First-principles data

[r²SCAN+rVV10] TaSe2 (space group R-3m, No. 166): width of hyperbolic range = 0.58 eV, mean interband ε2 from 800 to 2500 nm = 13
[r²SCAN] Sc2IrPtAl4 (space group Amm2, No. 38): nearest neighbours (Ir–Al) = 2.51 Å, nearest neighbours (Pt–Al) = 2.53 Å, nearest neighbours (Sc–Ir) = 2.72 Å, nearest neighbours (Sc–Pt) = 2.73 Å
[r²SCAN+rVV10] Rb5KBi2 (space group P-6m2, No. 187): electron mass (in the ab plane) = 0.14 m_e, electron mass (along c) = 0.094 m_e
[r²SCAN] Sc5Rh6Al (space group Immm, No. 71): interband ε2 (0.5 eV) = 101, interband ε2 (0.75 eV) = 62, interband ε2 (1 eV) = 50, interband ε2 (1.25 eV) = 31, interband ε2 (1.5 eV) = 20, interband ε2 (2 eV) = 11
[r²SCAN] Ca2Co2RhIr2B4 (space group Fmmm): states at Fermi level with spin-orbit coupling = 0.41 per eV per atom, cohesive energy with spin-orbit coupling = 5.64 eV/atom
[r²SCAN+U] Ca6Co5O15 (space group C2, No. 5): electron mass (at 4° from [10−1]) = 22 m_e, electron mass (along b) = 37 m_e, electron mass (at 26° from [101]) = 48 m_e
[r²SCAN] Rh2Pd13 (space group P-1, No. 2): site moments (Rh) = 1.42 μB
[r²SCAN] Y4Rh2IrGa (space group P4/mmm, No. 123): bulk modulus = 107 GPa
[HSE06] InSbTe4 (space group C2/m, No. 12): theoretical band gap with spin-orbit coupling = 0.00 eV
[r²SCAN] Sc2HfCo5B2 (space group P4/mbm, No. 127): formation energy = -0.45 eV per atom
[r²SCAN] Pd5Pt6Cu (space group Immm, No. 71): formation energy = -0.06 eV per atom
[r²SCAN shifted to the HSE06 gap] MgP4 (space group P41212): refractive index at long wavelengths = 3.00, electronic permittivity = 8.98, refractive index at 589 nm = 3.46, birefringence at long wavelengths = 0.035, birefringence at 589 nm = 0.000, onset of direct absorption at 1 per μm = 2.14 eV
[r²SCAN+U] YAcNpO6 (space group P-31c): magnetic moment = 0.11 μB per atom
[r²SCAN] Zn7Al2 (space group P-31m, No. 162): bulk modulus = 89 GPa
[r²SCAN] WCo3Ni4 (space group I4/mmm, No. 139): mean interband ε2 from 800 to 2500 nm = 47
[r²SCAN] ZrNi4B4 (space group P42/nmc): reflectance (450 nm) = 40 %, reflectance (550 nm) = 54 %, reflectance (633 nm) = 57 %, reflectance (650 nm) = 56 %